Computed values

According to PBEsol, CoNi2Si6 (space group P-3m1) (-4.5% biaxial strain in the (0001) plane) has a length of lattice vector a of 3.595 Å, a c of 9.617 Å, a ρ of 5.320 g/cm3, a mean NN distance of 2.246 Å, a shortest Co nearest-neighbour distance of 2.232 Å and a first-shell Co bond distance (max.) of 2.287 Å. At the PBEsol level, ZnCdTe2 (space group No. 31) ((001)-plane biaxial strain: +2%) shows a calculated E_g^dir of 0.703 eV. At the PBEsol level, LuRh2Mn (space group No. 225) shows a ρ of 11.51 g/cm3, a mean NN distance of 2.733 Å, a length of lattice vector a of 6.312 Å and a Lu-site bond length averaged over the 8 nearest neighbours of 2.733 Å. At the PBEsol level, cuprite copper(I) oxide (ε_[110] = +1.5%, uniaxial) shows a ρ of 6.197 g/cm3, a mean NN distance of 1.840 Å, a shortest Cu nearest-neighbour distance of 1.839 Å, a first-shell Cu bond distance (max.) of 1.841 Å and a mean transverse normal strain of -0.743 %. In the lab, unstrained Cu2O (cubic, Pn-3m) shows a density of 6 g/cm³ (298 K).